Simulation summary

HSE06-D3(BJ)//r2SCAN+rVV10 gives the reaction O-H* + Ru(EtCp)(dmpd) → O-Ru(EtCp)* + Hdmpd (Ru(EtCp)(dmpd) = (2,4-dimethylpentadienyl)(ethylcyclopentadienyl)ruthenium) on amorphous SiO2 with 4.1 OH per nm² (1.45 nm² cell) (remark: r2SCAN+rVV10 missed its lab check on barriers; an approximate top, which may be no true saddle; one patch of a glass that a learned potential made; the slab has a lower form) an energy barrier with respect to the adsorbed state of 0.78 eV and a transition-state level, with the zero of energy at the separated reactants of -0.56 eV.